DFT results

According to r2SCAN+rVV10//rev-vdW-DF2, H atom adsorbed on Rh(111) at a Si precoverage of 15.9 nm⁻² (lateral cell area: 1.57 nm²) (remark: the same calculation in rev-vdW-DF2 missed its lab check on clean surfaces; the slab's lower magnetic state isn't used) has a H$_{2}$(g)-referenced formation energy of -0.18 eV.

According to ωB97M-V//ωB97X-D3(BJ), the gas-phase DEA reaction MoCl$_{4}$Br + e⁻ → MoCl$_{3}$Br⁻ + Cl (remark: not checked against measurements; far from the other functionals) has a thermodynamic threshold energy at 0 K of -1.27 eV.

According to r2SCAN+rVV10, one H2 molecule in Si$_{44}$N$_{62}$H$_{26}$ model of a-SiN:H with 20% hydrogen content (solute at rest in its lowest-energy site in one amorphous cell, centred 2.2 Å from the nearest atom of the solute-free host, minimum solute–host separation r(H–H) = 2.15 Å) (remark: the glass is a bond-switching model) has a highest harmonic frequency from the guest-only partial Hessian of 4320 1/cm, a 2nd highest harmonic vibrational wavenumber of the guest in the rigid glass of 470 1/cm, a 3rd largest harmonic wavenumber of the guest species with the host immobilized of 410 1/cm, a 4th highest guest harmonic frequency in the frozen-host approximation of 340 1/cm, a 5th highest guest harmonic frequency in the frozen-host approximation of 320 1/cm and a 6th highest guest harmonic frequency in the frozen-host approximation of 210 1/cm.

At the PBE0-D3(BJ)//ωB97X-D3(BJ) level, gaseous TiCl2(NH3) (name: amminedichlorotitanium) (remark: not checked against measurements) shows a vertical ionization energy of 7.13 eV, an AIE of 6.79 eV and a vertical electron affinity of 0.39 eV.

According to PBEsol, a single Ni adatom on one layer of pseudomorphic Ni on Cu(111) (remark: the added element's arrangement is assumed) has a d(ad–Ni), shortest, most stable site of 2.23 angstrom, a vertical adatom height in the most favourable adsorption site, referenced to the clean surface's outermost atom of 1.62 angstrom, a q$_{Bader}$ at the most stable adsorption site of 0.09 e, an abs(m$_{s}$) of the adatom from Hirshfeld partitioning, lowest-energy adsorption site of 0.95 μ_B and an energy in the hcp hollow less that in the fcc hollow of -0.027 eV.

According to PBEsol, diffusion of the Si self-interstitial along the Σ9 (221)[1-10] symmetric tilt grain boundary in fluorite CoSi2 (remark: not checked against measurements) has a [1$\bar{1}$0] migration barrier of 0.73 eV.

At the rev-vdW-DF2 level, MeCp adsorbed on Pt(111) (remark: this method missed its lab check) shows a reaction energy of formation from gaseous CH$_{4}$ and gaseous H$_{2}$ of 4.35 eV.

At the HSE06 level, Cl on C's site in C (Fd-3m) (remark: a charge may not be stable; the host's gap may be too narrow) shows a transition level ε(-/2-) measured from the VBM of 5.27 eV and a transition level ε(-/2-) measured down from the CBM of 0.03 eV.

At the RPBE level, Ag diffusion along the Σ9 (221)[1-10] symmetric tilt grain boundary in fcc Au (remark: the same calculation in r2SCAN missed its lab check) shows a ΔE for moving the solute from its most stable bulk Au site to the segregation site (negative = downhill) of -0.03 eV.

At the transition-state theory on rev-vdW-DF2//r2SCAN+rVV10 level, aniline adsorbed on Si(110), with one H on each top Si atom (1.25 nm² cell) (remark: not checked against measurements) shows an Arrhenius E$_{a}$ for molecular desorption at 250 °C of 0.37 eV, a log10(k$_{des}$/s⁻¹) for molecular desorption at 150 °C of 12.1 and a log10(k$_{des}$/s⁻¹) for molecular desorption at 250 °C of 13.0.

At the transition-state theory on ωB97M-V//r2SCAN+rVV10 level, the reaction N-H* + HfCl4 → N-HfCl3* + HCl at a full inhibitor layer of benzoic acid (bound by PhCOOH + NH2* → C7H5O2* + NH3; 4.3 per nm²), less one molecule per cell, on amorphous Si3N4 with 4.3 NH2 and 4.3 NH per nm² (1.16 nm² cell, gas at 10 Pa) (remark: not checked against measurements; its edge-sharing tetrahedra may be unusually reactive; one patch of a glass that a learned potential made; the slab has a lower form; with estimated vibrations) shows an Arrhenius activation energy of the reaction from the adsorbed state at 250 °C of 1.48 eV, a log10(k/s⁻¹) from the adsorbed state at 250 °C of -3.5, a log10 of the reverse rate constant in s⁻¹ at 250 °C of 10.8 and a decadic logarithm of the reaction probability per incident molecule at 250 °C of -14.0.

According to LAK on r2SCAN geometries, an O atom (bonded to 1 Ga and 2 Zn; to 1 Ga and 3 Zn without the defect; 2.23 Å from the defect) at interstitial H (charge +1; as a hydroxyl; nearest metals Ga at 2.4 Å, Zn at 2.5 Å, Zn at 2.6 Å, In at 2.9 Å and Zn at 2.9 Å) in a-InGaZnO$_{4}$ (cooling rate 270 K/ps) (remark: such values missed their lab check; a learned potential made the glass; includes a lasting rearrangement of the glass) has a ¹⁷O quadrupolar coupling constant C_Q of 3.99 MHz.

At the rev-vdW-DF2 level, the reaction Si2H6* → 2 SiH3* on Si-terminated NiSi2(111) (remark: this method missed its lab check; a lower path, on which other bonds change too, may exist) shows an E$_{TS}$ − E$_{IS}$, with the adsorbed reactant as initial state of 0.83 eV and a transition-state level on the energy profile, with the gas-phase reactant as zero of 0.47 eV.

According to PBEsol, the [1$\bar{1}$0] step on the (110) surface of molybdenum silicide MoSi$_{2}$ (C11b structure, unreconstructed, one layer high, from the vicinal (2 2 -1) surface with terraces 15.6 Å wide, lowest-energy edge termination in PBEsol at midway chemical potentials, whose least coordinated atom is Si with 5 neighbours, with 1 more Si atom per period than the crystal and its terraces would have, for the Mo atom with 9 neighbours within 3.13 Å) has a displacement u$_{⊥}$ from the bulk lattice site (normal to the vicinal plane, positive outwards) of -0.04 angstrom, a mean signed deviation of bond lengths from their bulk values of -0.9 % and an occupied d-band center relative to the Fermi level of -2.58 eV.

At the ωB97M-V//ωB97X-D3(BJ) level, the polar dissociation of an isolated GeF$_{2}$I$_{2}$ molecule to GeFI$_{2}$⁺ and F⁻ by electron impact (remark: not checked against measurements) shows a thermodynamic threshold energy at 0 K of 9.70 eV.

At the PBE0-D3(BJ)//ωB97X-D3(BJ) level, an intermediate in the gas-phase ligand-exchange reaction TaF$_{5}$ + Al(C$_{2}$H$_{5}$)$_{3}$ → Ta(C$_{2}$H$_{5}$)F$_{4}$ + Al(C$_{2}$H$_{5}$)$_{2}$F (spin multiplicity 1, containing both the breaking and the forming bonds) (remark: not checked against measurements) shows a ΔH(298 K) relative to separated reactants of -106.2 kJ/mol.